Simulation summary

- BaNa2P2Sr (P-4m2, #115): HISS Debye characteristic temperature from elastic data 244.2 K
- GaO4Ta (I4_1md, #109): PBEsol Debye characteristic temperature from elastic data 531.8 K
- Sr4Sb2O (I4mm): PBEsol Debye characteristic temperature from elastic data 252.1 K
- Al2CuTi (P4mm, #99): r²SCAN Debye characteristic temperature from elastic data 462.3 K